Within r²SCAN+SOC, La2Cu3Ge in Pmm2 (on the lattice of La2Zn3Ge) is found to have a density of states within about 0.2 eV of the Fermi level of 0.563 states/eV per atom.